Relaxed structures from a DFT study of interstitial O near the interface of amorphous Al2O3 on amorphous InGaZn4O7

They can include metastable forms and reference structures, such as a clean host or a free molecule. Learned potentials proposed many of the starting structures, and made any amorphous part.

A periodic cell (Al52Ga11In11O156Zn44), relaxed in r2SCAN:
274
Lattice="11 0 0 0 11 0 0 0 25.5228" pbc="T T T"
Al 3.592 1.353 0.021
Zn 3.518 4.396 0.067
Zn 0.533 1.345 0.196
O 5.484 3.924 0.173
O 8.528 7.724 0.151
Al 10.658 4.575 0.38
Zn 2.171 6.977 0.438
Zn 5.059 8.617 0.371
Ga 6.617 0.487 0.489
Zn 10.475 7.896 0.472
O 6.978 9.717 0.552
In 7.521 5.784 0.67
O 3.183 8.847 0.799
Zn 8.561 2.306 1.411
O 5.962 7.174 1.413
O 2.933 5.588 1.468
O 3.892 1.901 1.674
O 10.385 1.581 1.8
O 6.801 1.383 2.07
O 7.715 3.98 2.061
O 0.866 7.585 2.122
In 7.716 8.42 2.09
O 10.819 4.464 2.171
In 5.645 3.221 2.286
Zn 4.417 6.519 2.397
O 8.652 6.576 2.556
Zn 2.374 8.891 2.649
Zn 1.326 5.672 2.675
Zn 10.677 10.901 2.702
O 9.538 9.354 2.856
Ga 3.013 0.984 3.023
O 1.642 10.687 2.972
Zn 0.28 2.753 3.209
O 4.789 4.889 3.355
In 8.914 4.795 3.644
Zn 10.466 7.7 3.55
O 6.925 9.577 3.576
O 3.778 7.903 3.662
Zn 6.226 0.625 3.787
O 2.116 2.414 3.844
O 4.329 10.969 3.784
O 5.429 2.529 4.344
Zn 5.295 8.935 4.441
Ga 8.639 10.074 4.481
O 1.853 5.441 4.554
O 10.303 0.194 4.719
O 10.124 3.309 4.723
In 3.362 3.848 4.743
Zn 5.716 5.747 4.836
O 0.937 8.405 4.866
O 9.923 6.324 5.03
Zn 1.043 10.366 5.001
O 7.706 0.553 5.088
Zn 2.583 7.266 5.123
O 7.514 4.986 5.25
O 6.357 7.393 5.534
Zn 4.221 0.471 5.668
O 8.953 8.696 5.652
Ga 8.144 6.924 5.815
Zn 9.373 1.612 5.89
In 0.21 4.775 5.93
O 4.644 4.674 6.134
O 5.287 9.894 6.141
O 2.362 0.13 6.19
In 6.402 3.212 6.173
In 10.738 7.987 6.584
O 1.838 3.549 6.681
O 3.354 7.796 6.828
Zn 6.752 0.142 6.876
O 5.111 1.613 6.938
Zn 1.538 1.633 6.974
O 7.829 1.906 7.198
Zn 5.407 8.323 7.223
O 9.535 4.15 7.278
O 0.727 6.259 7.439
Zn 2.745 9.59 7.443
O 10.718 1.36 7.552
O 8.781 7.099 7.644
O 0.807 9.259 7.763
Zn 4.811 5.226 7.971
O 6.426 4.168 8.2
Zn 2.452 6.885 8.256
O 6.778 9.832 8.412
Ga 2.122 3.829 8.513
O 5.687 6.896 8.49
Zn 4.248 1.161 8.559
Zn 0.112 10.787 8.637
Zn 10.096 2.764 8.697
O 9.135 4.635 8.664
Zn 7.464 5.781 8.672
O 2.575 2.089 8.917
Zn 7.056 2.474 8.874
O 3.875 10.279 8.905
Zn 10.592 5.847 8.983
In 8.303 8.636 9.031
O 3.235 5.135 9.117
O 0.566 3.987 9.502
O 9.542 10.166 9.712
O 5.714 1.459 9.916
O 2.553 7.651 9.987
O 8.705 2.193 10.1
Zn 5.759 10.308 10.076
O 7.64 7.1 10.313
O 1.21 10.96 10.272
O 10.579 7.078 10.418
Zn 5.598 7.322 10.367
In 2.917 9.624 10.685
Ga 8.64 0.434 10.795
In 2.149 1.709 10.985
Zn 3.531 5.137 11.183
Ga 1.227 7.265 11.168
O 4.875 8.895 11.253
Ga 5.37 2.439 11.414
Ga 8.386 3.488 11.424
O 6.609 3.856 11.383
Zn 0.458 4.4 11.434
Zn 10.827 9.965 11.398
O 7.209 10.534 11.39
O 3.707 3.212 11.553
O 9.562 4.842 11.703
Zn 9.002 7.019 11.696
O 3.533 0.347 11.812
O 5.005 6.176 11.908
O 9.874 0.477 12.141
O 1.772 5.73 12.111
O 1.267 8.85 12.088
O 0.763 2.661 12.223
O 9.424 8.707 12.643
Zn 6.467 5.306 12.788
O 8.442 2.512 13.023
Zn 4.772 7.875 12.966
Zn 7.761 9.65 13.014
O 5.616 1.618 13.164
Ga 10.237 1.961 13.194
Al 4.119 0.511 13.438
O 8.045 6.248 13.542
Zn 9.715 5.31 13.718
Zn 0.031 8.606 13.698
O 3.051 7.514 13.877
Al 2.039 6.052 14.041
Zn 4.308 3.244 14.067
O 6.4 8.352 14.081
Ga 7.049 2.362 14.212
Zn 1.609 2.666 14.176
O 0.227 6.67 14.188
O 3.202 1.622 14.341
O 6.199 4.068 14.339
O 2.739 4.402 14.255
O 4.248 9.956 14.336
O 10.497 3.732 14.368
O 0.221 1.243 14.497
O 7.219 10.686 14.615
Al 7.61 7.309 14.938
O 1.259 9.612 14.866
Al 2.879 8.893 14.954
Al 5.815 9.765 15.257
Al 0.379 10.97 15.609
O 7.786 1.882 15.832
O 9.098 7.794 15.811
Al 8.133 0.174 16.021
O 4.333 5.685 16.01
O 1.799 6.001 15.964
Al 0.161 6.718 16.028
O 9.711 10.398 15.97
Al 10.743 3.764 16.098
Al 5.892 4.785 16.058
O 4.6 3.236 16.155
Al 2.955 4.425 16.156
O 6.81 6.386 16.18
O 1.477 3.243 16.26
O 5.326 0.153 16.561
O 10.101 5.409 16.572
O 3.196 8.39 16.602
O 6.407 8.906 16.695
O 7.385 4.169 16.99
Al 9.73 8.939 16.982
O 0.883 0.519 17.12
Al 4.831 1.776 17.119
O 0.338 8.18 17.072
O 9.838 2.872 17.25
Al 3.513 6.483 17.417
Al 1.605 1.992 17.547
Al 8.562 5.359 17.545
Al 7.946 2.549 17.562
O 7.729 0 17.754
Al 6.417 7.451 17.779
Al 1.927 8.639 17.845
O 3.276 1.527 17.943
O 3.048 4.719 17.934
Al 6.072 10.243 17.994
O 6.156 2.337 18.217
O 5.036 6.52 18.42
O 7.788 6.605 18.544
O 2.425 7.183 18.638
O 9.47 9.414 18.672
O 1.084 2.938 18.935
O 2.229 10.022 18.851
O 8.777 1.899 19.108
Al 10.194 3.069 19.113
O 9.162 4.571 19.098
O 5.934 8.802 19.062
O 5.085 0.138 19.336
Al 8.933 0.132 19.255
Al 3.323 0.342 19.267
Al 2.494 4.186 19.501
Al 5.727 3.09 19.734
O 3.928 3.095 20.106
O 6.448 4.685 20.055
O 1.111 5.295 20.073
Al 5.178 5.919 20.078
O 0.719 8.403 20.142
Al 9.992 8.492 20.07
Al 8.169 5.616 20.158
O 10.661 0.247 20.264
Al 2.008 6.955 20.346
Al 1.17 10.137 20.431
O 9.322 6.983 20.467
O 3.552 5.568 20.631
Al 5.012 8.633 20.571
O 7.739 10.787 20.559
O 2.426 0.42 20.8
Al 6.096 0.338 20.89
O 10.513 3.028 20.947
O 3.286 8.325 20.989
O 5.893 2.066 21.161
O 5.838 7.149 21.179
Al 0.544 4.366 21.433
O 9.512 9.178 21.645
Al 10.723 1.426 21.675
O 5.27 9.973 21.66
Al 4.235 2.622 21.855
O 2.165 3.76 22.04
O 8.359 5.538 22.028
O 1.811 6.633 22.151
Al 9.014 7.286 22.195
Al 8.391 10.466 22.232
O 0.928 10.063 22.371
O 9.208 1.119 22.516
Al 3.263 5.326 22.516
Al 2.323 0.314 22.599
O 3.94 1.134 22.771
O 4.693 4.08 22.807
Al 2.954 8.055 22.768
O 1.041 1.617 22.94
O 6.813 0.309 22.981
O 10.764 4.802 22.976
O 7.609 7.945 22.985
Al 5.956 7.209 23.077
O 4.195 6.812 23.156
O 10.42 7.482 23.28
O 7.522 3.373 23.399
Al 8.928 4.575 23.359
Al 10.6 9.296 23.392
Al 5.039 10.544 23.389
Al 7.872 1.653 23.541
O 3.233 9.83 23.493
Al 0.803 6.348 23.683
Al 1.62 3.272 23.777
O 8.948 9.935 23.898
Al 6.009 4.218 24.002
O 2.25 5.087 24.093
O 5.724 8.85 24.085
O 6.533 5.873 24.189
O 1.927 7.846 24.252
Al 7.677 8.875 24.549
O 3.018 2.746 24.73
Al 2.098 9.558 25.024
O 5.015 0.402 25.075
O 0.392 3.174 25.122
O 9.051 4.708 25.142
O 0.274 9.516 25.106
O 8 1.456 25.261
O 0.304 6.144 25.446
O 2.144 0.326 25.468

A periodic cell (Al52Ga11In11O156Zn44, charge +1, net moment 1 μB), relaxed in r2SCAN:
274
Lattice="11 0 0 0 11 0 0 0 25.5228" pbc="T T T"
O 2.171 0.317 0.012
Al 3.606 1.356 0.041
Zn 3.541 4.396 0.024
O 5.486 3.883 0.14
Zn 0.531 1.311 0.177
O 8.548 7.771 0.19
Al 10.673 4.576 0.337
Zn 2.24 6.965 0.386
Zn 10.511 7.901 0.425
Zn 5.091 8.645 0.419
Ga 6.624 0.52 0.535
In 7.562 5.844 0.644
O 6.992 9.749 0.625
O 3.209 8.834 0.796
Zn 8.617 2.343 1.411
O 2.998 5.591 1.445
O 6.034 7.206 1.474
O 3.956 1.895 1.693
O 10.409 1.552 1.813
O 7.726 4.025 2.039
O 6.852 1.426 2.142
O 10.838 4.477 2.126
O 0.893 7.595 2.062
In 5.658 3.22 2.214
In 7.76 8.483 2.163
Zn 4.475 6.482 2.379
Zn 1.351 5.69 2.583
O 8.763 6.653 2.594
Zn 2.385 8.867 2.637
Zn 10.762 10.898 2.769
Ga 3.081 0.944 3.037
O 9.562 9.39 2.981
O 1.711 10.662 3.043
Zn 0.362 2.781 3.106
O 4.866 4.824 3.355
Zn 10.489 7.674 3.474
In 8.939 4.833 3.608
O 3.845 7.884 3.632
O 7.018 9.641 3.736
O 4.465 10.941 3.728
Zn 6.387 0.594 3.83
O 2.157 2.41 3.787
Zn 5.23 9.056 4.427
O 1.924 5.463 4.461
O 5.271 2.402 4.579
Ga 8.736 10.072 4.649
O 10.222 3.367 4.653
In 3.381 3.846 4.698
O 10.396 0.164 4.787
Zn 5.685 5.872 4.811
O 0.987 8.383 4.771
O 9.931 6.339 5.088
Zn 2.639 7.272 5.072
Zn 1.176 10.348 5.142
O 7.482 5.058 5.169
O 7.801 0.578 5.401
Zn 4.432 0.75 5.601
O 6.38 7.462 5.587
Zn 9.636 1.67 5.779
In 0.342 4.824 5.778
Ga 8.155 6.907 5.896
O 8.952 8.717 5.893
O 2.592 0.347 6.124
In 6.374 3.378 6.14
O 4.629 4.747 6.115
O 5.087 9.933 6.198
In 10.841 8.003 6.516
O 1.839 3.596 6.676
O 3.364 7.767 6.796
O 8.408 2.869 6.903
Zn 6.734 10.854 6.893
Zn 1.574 1.654 7.007
O 9.034 4.146 7.133
Zn 5.421 8.26 7.22
O 5.711 1.584 7.266
Zn 3.003 9.683 7.284
O 0.667 6.234 7.418
O 0.937 9.531 7.355
O 10.737 1.449 7.584
O 8.715 6.892 7.748
Zn 4.735 5.245 7.976
O 6.372 4.18 8.218
Zn 2.442 6.881 8.209
O 6.76 9.659 8.409
Ga 2.094 3.857 8.519
O 5.607 6.872 8.546
Zn 4.283 1.166 8.559
O 9.075 4.339 8.583
Zn 0.142 10.754 8.566
Zn 7.357 5.75 8.813
O 2.62 2.116 8.874
Zn 6.823 2.45 8.878
Zn 10.165 2.654 8.94
Zn 10.411 5.807 8.879
O 3.905 10.301 8.925
O 3.184 5.166 9.146
In 8.342 8.536 9.071
O 0.532 3.983 9.505
O 9.559 10.137 9.617
O 2.375 7.737 9.875
O 5.654 1.374 10.033
O 8.529 2.108 10.013
Zn 5.708 10.232 10.074
O 1.193 10.971 10.21
O 10.461 7.012 10.357
O 7.571 7.051 10.37
Zn 5.535 7.305 10.412
Ga 8.588 0.352 10.726
In 2.871 9.624 10.675
In 2.126 1.706 10.968
Ga 1.122 7.256 11.094
Zn 3.483 5.115 11.227
O 4.787 8.866 11.277
O 7.224 10.356 11.311
Ga 8.292 3.396 11.415
O 6.533 3.826 11.379
Zn 0.41 4.402 11.447
Zn 10.815 9.997 11.381
Ga 5.299 2.408 11.484
O 3.643 3.191 11.539
O 9.488 4.744 11.653
Zn 8.946 7.013 11.741
O 3.437 0.322 11.864
O 4.956 6.152 11.943
O 9.857 0.53 12.017
O 1.201 8.828 12.041
O 1.712 5.75 12.067
O 0.734 2.658 12.206
O 9.403 8.724 12.621
Zn 6.43 5.281 12.798
O 8.376 2.44 13.011
Zn 4.73 7.853 13.002
Zn 7.719 9.616 13.025
O 5.561 1.58 13.204
Ga 10.197 1.954 13.171
Al 4.051 0.485 13.48
O 8.024 6.235 13.53
Zn 9.67 5.258 13.689
Zn 0.011 8.595 13.675
O 2.994 7.503 13.867
Al 1.974 6.046 14.013
Zn 4.275 3.228 14.139
O 0.156 6.648 14.136
O 6.38 8.334 14.089
Ga 7.008 2.332 14.236
Zn 1.574 2.64 14.165
O 2.703 4.398 14.224
O 6.179 4.051 14.345
O 0.197 1.181 14.427
O 3.166 1.61 14.399
O 10.436 3.68 14.354
O 4.218 9.928 14.361
O 7.197 10.677 14.611
Al 7.597 7.291 14.944
O 1.231 9.582 14.863
Al 2.847 8.861 14.969
Al 5.795 9.755 15.268
Al 0.353 10.952 15.591
O 7.767 1.867 15.842
O 9.106 7.77 15.803
O 1.713 5.983 15.91
Al 8.112 0.159 16.025
O 4.298 5.69 16
Al 0.076 6.722 15.988
O 9.687 10.379 15.969
Al 10.706 3.751 16.087
Al 2.88 4.47 16.137
Al 5.861 4.773 16.075
O 1.443 3.24 16.238
O 4.599 3.24 16.176
O 6.79 6.373 16.183
O 10.053 5.387 16.541
O 5.317 0.142 16.567
O 3.178 8.358 16.611
O 6.419 8.899 16.698
O 7.357 4.155 17.008
Al 9.715 8.928 16.991
O 0.863 0.526 17.088
Al 4.821 1.771 17.127
O 0.315 8.158 17.073
O 9.816 2.861 17.251
Al 3.534 6.49 17.439
Al 1.593 1.989 17.528
Al 7.928 2.532 17.573
Al 8.546 5.335 17.553
O 7.72 0 17.764
Al 6.424 7.444 17.787
O 3.261 1.521 17.938
O 3.012 4.736 17.912
Al 1.899 8.615 17.851
Al 6.068 10.235 18.001
O 6.145 2.318 18.232
O 5.052 6.498 18.426
O 7.798 6.602 18.542
O 2.434 7.179 18.651
O 9.459 9.412 18.679
O 2.203 10.018 18.834
O 1.076 2.937 18.919
O 8.769 1.896 19.122
Al 10.188 3.062 19.113
O 9.167 4.569 19.106
O 5.932 8.791 19.064
O 5.07 0.117 19.34
Al 8.925 0.131 19.264
Al 3.309 0.327 19.251
Al 2.484 4.181 19.478
Al 5.724 3.096 19.739
O 3.923 3.115 20.093
O 6.457 4.687 20.068
O 1.122 5.287 20.081
Al 5.19 5.923 20.099
O 0.716 8.396 20.139
Al 9.988 8.496 20.079
Al 8.176 5.618 20.164
O 10.656 0.239 20.268
Al 2.015 6.951 20.352
Al 1.169 10.13 20.426
O 9.312 6.992 20.481
O 3.56 5.584 20.642
Al 5.018 8.642 20.582
O 7.731 10.791 20.572
O 2.429 0.415 20.79
Al 6.083 0.344 20.885
O 10.523 3.018 20.949
O 3.289 8.341 20.991
O 5.873 2.067 21.163
O 5.846 7.16 21.197
Al 0.561 4.348 21.431
Al 10.724 1.417 21.678
O 9.511 9.185 21.66
O 5.285 9.975 21.681
Al 4.211 2.637 21.85
O 2.185 3.742 22.047
O 8.356 5.545 22.039
O 1.82 6.639 22.153
Al 9.009 7.293 22.209
Al 8.384 10.475 22.243
O 0.946 10.05 22.36
O 9.214 1.122 22.532
Al 3.276 5.339 22.516
Al 2.336 0.308 22.585
O 3.94 1.145 22.777
O 4.7 4.091 22.805
Al 2.956 8.075 22.766
O 1.047 1.599 22.944
O 6.819 0.319 23.01
O 10.781 4.801 22.969
O 7.617 7.949 23.021
Al 5.96 7.229 23.098
O 4.198 6.836 23.17
Al 8.95 4.566 23.341
O 10.421 7.489 23.292
O 7.54 3.375 23.397
Al 10.604 9.309 23.383
Al 5.056 10.565 23.406
O 3.247 9.845 23.507
Al 7.882 1.656 23.563
Al 0.809 6.354 23.669
Al 1.623 3.254 23.774
O 8.952 9.951 23.913
Al 6.028 4.22 23.986
O 2.263 5.086 24.089
O 5.75 8.873 24.13
O 6.518 5.885 24.216
O 1.925 7.864 24.244
Al 7.683 8.902 24.576
O 3.002 2.734 24.75
Al 2.116 9.568 25.033
O 5.038 0.419 25.099
O 0.374 3.15 25.103
O 9.062 4.734 25.123
O 0.289 9.55 25.094
O 7.993 1.486 25.294
O 0.332 6.142 25.43

A periodic cell (Al52Ga11In11O156Zn44, net moment 2 μB), relaxed in r2SCAN:
274
Lattice="11 0 0 0 11 0 0 0 25.5228" pbc="T T T"
Al 3.618 1.347 0.038
Zn 3.558 4.392 0.049
Zn 0.542 1.311 0.178
O 5.513 3.903 0.177
O 8.555 7.749 0.165
Al 10.679 4.573 0.34
Zn 2.229 6.966 0.4
Zn 10.504 7.892 0.43
Zn 5.078 8.623 0.384
Ga 6.638 0.49 0.505
O 6.999 9.721 0.591
In 7.546 5.795 0.668
O 3.198 8.837 0.8
Zn 8.616 2.288 1.423
O 5.993 7.19 1.428
O 2.988 5.59 1.453
O 3.96 1.87 1.693
O 10.421 1.524 1.806
O 6.863 1.356 2.112
O 7.74 3.947 2.065
O 10.859 4.465 2.124
O 0.881 7.584 2.084
In 7.749 8.43 2.126
In 5.681 3.18 2.297
Zn 4.468 6.49 2.395
O 8.642 6.547 2.513
Zn 1.358 5.673 2.607
Zn 2.371 8.882 2.657
Zn 10.73 10.878 2.795
Ga 3.068 0.953 3.048
O 9.553 9.331 2.972
O 1.691 10.683 3.029
Zn 0.353 2.754 3.126
O 4.859 4.855 3.372
Zn 10.531 7.682 3.533
In 8.957 4.798 3.613
O 3.816 7.885 3.638
O 6.979 9.55 3.685
Zn 6.359 0.564 3.811
O 2.181 2.439 3.792
O 4.432 10.952 3.774
O 5.452 2.448 4.429
Zn 5.24 8.991 4.44
O 1.913 5.459 4.486
O 10.179 3.295 4.612
Ga 8.693 10 4.631
O 10.327 0.145 4.784
In 3.389 3.859 4.752
Zn 5.764 5.781 4.838
O 1.013 8.419 4.803
O 9.95 6.365 4.986
Zn 2.634 7.268 5.102
O 7.571 4.995 5.241
Zn 1.113 10.382 5.195
O 7.703 0.449 5.325
Zn 4.403 0.683 5.62
O 6.424 7.39 5.598
In 0.307 4.784 5.802
Zn 9.51 1.622 5.856
Ga 8.206 6.843 5.93
O 8.973 8.679 5.893
O 2.553 0.342 6.119
In 6.511 3.264 6.147
O 4.72 4.65 6.126
O 5.063 9.832 6.202
O 1.933 3.611 6.648
In 10.86 8.033 6.557
O 3.393 7.739 6.818
Zn 6.678 10.865 6.897
Zn 1.567 1.687 6.996
O 5.446 1.529 7.088
O 8.175 2.359 7.137
Zn 5.459 8.194 7.23
O 9.889 4.421 7.266
Zn 3.008 9.672 7.296
O 0.721 6.323 7.41
O 0.935 9.567 7.395
O 10.758 1.456 7.542
O 8.689 6.9 7.782
Zn 4.742 5.131 7.987
O 6.396 4.115 8.234
Zn 2.45 6.862 8.227
O 6.756 9.639 8.389
Zn 9.765 2.898 8.478
Ga 2.007 3.868 8.52
Zn 4.24 1.208 8.576
O 5.644 6.783 8.557
Zn 0.137 10.847 8.59
Zn 7.002 2.342 8.786
Zn 10.277 5.697 8.762
O 2.575 2.14 8.898
Zn 7.322 5.715 8.894
O 3.901 10.321 8.928
O 3.183 5.133 9.123
In 8.365 8.559 9.115
O 0.457 4.058 9.471
O 8.727 4.647 9.604
O 9.573 10.161 9.636
O 5.7 1.426 9.939
O 2.455 7.711 9.895
O 8.621 2.098 10.033
Zn 5.718 10.26 10.062
O 10.476 7.045 10.191
O 1.192 10.972 10.243
O 7.531 7.186 10.439
Zn 5.525 7.329 10.414
In 2.866 9.626 10.676
Ga 8.621 0.405 10.761
In 2.135 1.716 10.973
Ga 1.102 7.241 11.016
Ga 8.384 3.634 11.2
Zn 3.482 5.125 11.211
O 4.793 8.893 11.27
O 7.233 10.393 11.292
Ga 5.378 2.464 11.411
O 6.569 3.885 11.403
Zn 0.424 4.418 11.396
Zn 10.805 9.981 11.377
O 3.689 3.2 11.532
Zn 9.016 6.931 11.677
O 3.478 0.336 11.819
O 9.609 4.91 11.883
O 4.948 6.165 11.94
O 1.19 8.792 12.006
O 9.814 0.438 12.145
O 1.722 5.778 12.058
O 0.729 2.671 12.178
O 9.414 8.642 12.599
Zn 6.455 5.321 12.789
O 8.44 2.596 12.889
Zn 4.734 7.865 12.985
Zn 7.752 9.588 12.977
O 5.618 1.612 13.143
Ga 10.191 1.98 13.128
Al 4.102 0.53 13.427
O 8.004 6.24 13.603
Zn 0.022 8.58 13.657
Zn 9.662 5.308 13.827
O 3.012 7.535 13.875
Al 2.007 6.073 14.009
Ga 7.09 2.409 14.123
Zn 1.572 2.688 14.143
Zn 4.3 3.26 14.06
O 6.354 8.336 14.086
O 2.72 4.428 14.226
O 0.216 6.672 14.219
O 3.183 1.656 14.316
O 6.182 4.071 14.335
O 4.229 9.979 14.333
O 0.191 1.252 14.429
O 10.502 3.73 14.384
O 7.226 10.644 14.581
O 1.238 9.621 14.814
Al 2.858 8.918 14.944
Al 7.572 7.321 14.964
Al 5.801 9.768 15.238
Al 0.369 10.989 15.551
O 7.793 1.89 15.764
O 9.051 7.82 15.834
Al 8.132 0.181 15.968
O 4.338 5.696 16.003
O 1.815 6.011 15.978
Al 0.182 6.716 16.048
O 9.715 10.416 15.952
O 4.583 3.249 16.149
Al 10.747 3.765 16.106
Al 2.952 4.44 16.139
Al 5.889 4.779 16.053
O 6.811 6.379 16.219
O 1.482 3.253 16.251
O 5.331 0.165 16.54
O 10.098 5.416 16.573
O 3.182 8.417 16.591
O 6.376 8.905 16.687
O 7.389 4.157 16.978
Al 9.728 8.962 16.968
O 0.911 0.521 17.057
Al 4.829 1.784 17.095
O 0.332 8.194 17.066
O 9.841 2.859 17.243
Al 3.505 6.492 17.404
Al 1.611 1.992 17.524
Al 7.95 2.53 17.526
Al 8.542 5.37 17.535
O 7.736 0.02 17.718
Al 6.415 7.459 17.786
Al 1.921 8.655 17.835
O 3.28 1.533 17.934
O 3.056 4.725 17.926
Al 6.078 10.249 17.97
O 6.156 2.332 18.197
O 5.021 6.55 18.428
O 7.779 6.605 18.561
O 2.417 7.196 18.627
O 9.473 9.429 18.666
O 2.218 10.037 18.844
O 1.085 2.933 18.92
O 8.772 1.905 19.101
Al 10.19 3.072 19.103
O 9.169 4.579 19.088
O 5.97 8.819 19.066
Al 8.935 0.141 19.239
O 5.086 0.134 19.322
Al 3.326 0.348 19.254
Al 2.499 4.179 19.483
Al 5.734 3.091 19.715
O 6.45 4.686 20.048
O 3.934 3.097 20.1
O 1.127 5.291 20.07
Al 8.178 5.623 20.15
Al 5.186 5.926 20.075
O 0.725 8.409 20.144
Al 9.997 8.503 20.063
O 10.671 0.253 20.261
Al 2.019 6.958 20.336
Al 1.179 10.142 20.425
O 9.333 6.991 20.466
O 3.564 5.573 20.634
Al 5.034 8.638 20.565
O 7.75 10.798 20.554
O 2.443 0.423 20.795
Al 6.101 0.339 20.862
O 10.523 3.029 20.942
O 3.305 8.332 20.98
O 5.902 2.064 21.144
O 5.853 7.153 21.182
Al 0.56 4.362 21.427
O 9.519 9.186 21.645
Al 10.737 1.429 21.67
O 5.293 9.977 21.66
Al 4.254 2.624 21.845
O 2.178 3.757 22.044
O 8.364 5.544 22.023
O 1.828 6.638 22.144
Al 9.025 7.293 22.192
Al 8.399 10.477 22.229
O 0.948 10.062 22.363
O 9.226 1.124 22.522
Al 3.28 5.329 22.51
Al 2.346 0.313 22.589
O 3.959 1.141 22.773
O 4.709 4.077 22.812
Al 2.971 8.063 22.756
O 1.06 1.609 22.939
O 6.831 0.316 22.994
O 10.777 4.812 22.967
O 7.627 7.941 23.001
Al 5.972 7.213 23.081
O 4.21 6.821 23.158
Al 8.944 4.577 23.343
O 10.433 7.49 23.279
O 7.541 3.373 23.397
Al 10.612 9.307 23.379
Al 5.065 10.556 23.388
O 3.255 9.837 23.492
Al 7.892 1.655 23.551
Al 0.818 6.353 23.666
Al 1.642 3.259 23.776
O 8.959 9.944 23.899
Al 6.03 4.213 24.003
O 2.274 5.085 24.091
O 5.75 8.861 24.1
O 6.536 5.875 24.202
O 1.942 7.855 24.241
Al 7.695 8.884 24.559
O 3.026 2.737 24.753
Al 2.12 9.56 25.023
O 5.044 0.407 25.082
O 0.393 3.151 25.104
O 9.066 4.721 25.126
O 0.294 9.533 25.093
O 8.011 1.466 25.276
O 0.335 6.141 25.427
O 2.176 0.317 25.495
